* Ag1 Pt4 (space group C2/m), (001) surface plane, d_slab = 12.0 Å: r²SCAN+rVV10 density of states N(E) averaged over approximately E_F ± 0.2 eV 1.376 states/eV per atom
* Au2 Cs4 Cu2 S1 Se2 Te1 (space group P1): HSE06 incompressibility 13 GPa
* Lu2 O2 S1 (space group P-3m1), neutral O vacancy defect (Vac_O), 30-atom cell, chemical potentials of the pure elements: MACE-MPA-0 (machine-learned potential) formation energy E_f 6.5 eV
* wolframite-type InNbO₄, Pt-for-In substitution (Pt_In), 1/8 substitution: r²SCAN+rVV10 total spin moment per cell 1 μ_B, maximum local spin moment 0.532 μ_B
* F6 Na1 Re1 (space group Fm-3m), (001) surface plane, d_slab = 4.2 Å: HSE06 maximum local spin moment 1.116 μ_B
* TiSnTaS6 (space group Cm), neutral S interstitial, 27-atom cell: r²SCAN+D3(BJ) maximum displacement of a host atom from its unrelaxed position 0.752 Å
* Fr2 Pd3 Te4 (space group Fmmm): PBEsol lowest optical phonon frequency at Γ (imaginary shown as negative) 33.13 cm⁻¹
* NiAs-type TiSe, Nb-for-Ti substitution (Nb_Ti), 1/18 substitution: AM05 density of states N(E) averaged over approximately E_F ± 0.4 eV 0.699 states/eV per atom
* Ga2 Pd7 Sc1 (space group I4/mmm): MGGAC density of states N(E) averaged over approximately E_F ± 0.4 eV 0.210 states/eV per atom
* Ca1 Ge2 In2 (space group P-3m1), (11-20) surface plane, d_slab = 6.6 Å: PET-OMat-S (machine-learned potential) specific surface energy 0.6 J/m²
* Na3LiWO5 (space group P-1), (100) surface, 10.4 Å film: r²SCAN ionization potential 3.5 eV
* LaNi4In6 (space group I-42m), (001) surface, 9.5 Å film: r²SCAN mean nearest-neighbour (NN) spacing 2.585 Å, film thickness (nucleus to nucleus) 8.678 Å, minimum nearest-neighbour distance 2.501 Å